First-principles data

With GGA-PBEsol, we obtain for TaNbB4 in P6/mmm (m/n superlattice, m = 1, n = 1) (remark: doubtful) a C12 of 142.0 GPa. With HSE06+D3, we obtain for a two-dimensional crystal of Po2Bi2S (bilayer, parallel stacking, Po over S) a computed min. direct gap of 0.878 eV and a bilayer E_bind per unit area of 0.283 J m⁻². With r²SCAN, we obtain for HfZrB4 in P6/mmm (2 + 2 superlattice) a C33 of 449.8 GPa, a C44 of 262.7 GPa, a νH of 0.129, a polycrystalline longitudinal sound velocity of 8.197 km/s, a polycrystalline shear wave velocity of 5.348 km/s and a θD from the mean sound velocity of 808.0 K. Calculations on Co4Mn2GaSi in P4/nmm (m/n superlattice, m = 2, n = 2) with r²SCAN yield a total magnetic moment per atom of 1.15 Bohr magnetons per atom. Calculations on FeNiAu2 in P4mm with PET-OMat-S (machine-learned potential) yield an E_f of 0.05 eV/atom. With GGA-PBEsol, we obtain for SnPbBi2O4Cl2 in Amm2 an E_f of -1.34 eV/atom. Calculations on AgGaSeS in Pmm2 (m/n superlattice, m = 1, n = 1) with r²SCAN yield an E_f of -0.56 eV/atom. With PET-OMat-S (machine-learned potential), we obtain for Na2SrSeS in P3m1 (m/n superlattice, m = 1, n = 1) an E_f of -1.47 eV/atom. Calculations on Mg2CoRhGa3 in P2/m (m/n superlattice, m = 2, n = 2) with GGA-PBEsol yield an E_f of -0.39 eV/atom. Calculations on ScAlN2 in Pmc21 with HSE yield an onset of the high-absorption region (α ≥ 10/μm) of 4.176 eV, a 589 nm reflectivity of 18.09 %, a n(589 nm) of 2.481, an extinction coefficient κ (λ = 589 nm) of 0.000, a n(193 nm) of 3.027 and an extinction coefficient κ (λ = 193 nm) of 1.175. Calculations on RbHTe in P21/m with r²SCAN (remark: doubtful) yield an electron effective mass of 0.50 m_0. Calculations on YOs2 in Fd-3m with GGA-PBEsol yield a unit-cell edge length a of 7.500 angstrom, a calculated density of 14.78 g/cm3, a mean distance to the closest neighbouring atom of 2.804 angstrom and an average nearest-neighbor distance around Y (CN = 16) of 3.144 angstrom. With GGA-PBEsol, we obtain for Zr2CN in Pmmn (m/n superlattice, m = 2, n = 2) a θD from the mean sound velocity of 724.3 K. Calculations on BaSrS6 in Pc (m/n superlattice, m = 2, n = 2) with HSE (remark: doubtful: the cells may differ in a second way, such as a distortion that only some of them made, so their differences needn't come from the stated change) yield a computed band gap of 2.30 eV. With r²SCAN, we obtain for Pt10InPb in Pmmm a density of states within about 0.4 eV of the Fermi energy of 0.802 states/eV per atom. Calculations on Nb2Cd3Ir3 in R-3m (m/n superlattice, m = 1, n = 1) with r²SCAN yield a cell volume per atom of 16.8 Å3/atom.